DFT results

BEEF-vdW on rescaled rev-vdW-DF2 geometries run on subsurface interstitial O under the Rh(111) surface, the most weakly bound atom of an adsorbed layer of 14.2 O atoms/nm² (8 per cell), with the others left on the surface, most stable site up to 2.15 Å deep (remark: the same calculation in rev-vdW-DF2 missed its lab check on pure metals) finished: energy relative to O on the surface = 1.29 eV